Q: What does r2SCAN+U+rVV10 give for Cl8Fe2Sb [C2/m]?
A: The formation energy per atom is -1.0 eV atom⁻¹.

Q: What does r2SCAN shifted to the HSE06 gap give for Lu2TiO5 [Cmcm]?
A: The long-wavelength refractive index is 1.98, the electronic part of the relative permittivity (εel) is 3.92, the refractive index at a wavelength of 589 nm is 2.02, the long-wavelength refractive-index anisotropy is 0.050, the Δn(589 nm) is 0.053 and the Abbe number Vd is 32.

Q: What does r2SCAN meta-GGA give for BaPtAgSn2 [P4/nmm] (remark: metallic, and in good metals electrons carry most of the heat)?
A: The bulk/shear modulus ratio is 2.54, the speed of sound (longitudinal) is 3.54 km/s, the S-wave velocity VS is 1.80 km/s, the average elastic wave velocity vm is 2.01 km/s, the TD is 204 K and the κ_min is 0.46 W/m-K.

Q: What does r2SCAN meta-GGA give for La3NPd [Pnma]?
A: The nitrogen 2p occupation number per atom is 3.9 and the mean energy of the filled nitrogen 2p states measured from the Fermi level is -2.88 eV.

Task: estimate the r2SCAN meta-GGA result for half-Heusler MnPtSn [F-43m].
Answer: Im ε_inter at ħω = 0.5 eV 20, Im ε_inter at ħω = 0.75 eV 30, Im ε_inter at ħω = 1 eV 20, Im ε_inter at ħω = 1.25 eV 9.2, Im ε_inter at ħω = 1.5 eV 4.6 and Im ε_inter at ħω = 2 eV 3.5

Q: What does r2SCAN meta-GGA give for Ga2Pd8Se [C2/m]?
A: The average Bader volume of Pd is 16.3 Å3, the average Bader volume of Ga is 11.1 Å3 and the average Bader volume of Se is 15.7 Å3.

Task: estimate the r2SCAN meta-GGA result for CaRh2TeO6 [R3].
Answer: oxygen 2p occupation number per atom 5.0 and occupied O 2p band center relative to the valence band maximum -4.50 eV

Task: estimate the r2SCAN meta-GGA result for CoCrIr6 [P-6m2].
Answer: intraband plasma frequency 5.70 eV, Fermi-surface rms average of vF 4.73 ×10⁵ m/s, ρ0 × λ 7.70 ×10⁻¹⁶ Ω m², ωp,min 5.61 eV, largest principal plasma frequency 5.88 eV and best-axis ρλ 6.85 ×10⁻¹⁶ Ω m²

Q: What does r2SCAN meta-GGA give for In5MnZr [P4/mmm]?
A: The average volume per atom is 22 Å³ per atom.

Q: What does r2SCAN shifted to the HSE06 gap give for FeGeW [F-43m]?
A: The long-wavelength refractive index is 4.67, the electronic part of the relative permittivity (εel) is 21.8, the refractive index at a wavelength of 589 nm is 6.31, the direct absorption onset at α = 1 μm⁻¹ is 1.83 eV, the calculated onset–gap separation (E_onset − E_gap) is 1.00 eV and the direct absorption onset at α = 10 μm⁻¹ is 2.20 eV.

Task: estimate the r2SCAN+rVV10 result for SnBr2 (tin(II) bromide) [P63/m].
Answer: bulk/shear modulus ratio 1.53, speed of sound (longitudinal) 2.44 km/s, S-wave velocity VS 1.44 km/s, average elastic wave velocity vm 1.60 km/s, TD 150 K and κ_min 0.30 W/m-K

Task: estimate the r2SCAN+rVV10 result for ordered Rb0.5Na1.5Ga2Se3 [C2/m].
Answer: E_above_hull 28 meV per atom, energy of cohesion 3.32 eV atom⁻¹ and ρ 4.24 g/cm^3

Q: What does r2SCAN meta-GGA give for MoO4Sn [I41md]?
A: The CIELAB lightness is 42, the a* is -3, the CIE b* is -9 and the chroma (C*ab) is 10.

Task: estimate the r2SCAN meta-GGA result for Cu2Pd5Pt5 [C2/m].
Answer: Im ε_inter at ħω = 0.5 eV 165, Im ε_inter at ħω = 0.75 eV 90, Im ε_inter at ħω = 1 eV 57, Im ε_inter at ħω = 1.25 eV 41, Im ε_inter at ħω = 1.5 eV 31 and Im ε_inter at ħω = 2 eV 20

Q: What does r2SCAN meta-GGA give for CoGa6Sr [P4/mmm]?
A: The principal EFG component Vzz at the Sr site is 3.96 ×10²¹ V/m², the ηQ(Sr) is 0.00, the abs(CQ) for Sr is 29.2 MHz, the highest Sr NQR frequency is 4.86 MHz, the principal EFG component Vzz at the Co site is -0.67 ×10²¹ V/m² and the ηQ(Co) is 0.00.

Q: What does r2SCAN+U give for Nd2Cu(SO4)2(TeO3)2 [P-1]?
A: The formation energy per atom is -2.1 eV atom⁻¹.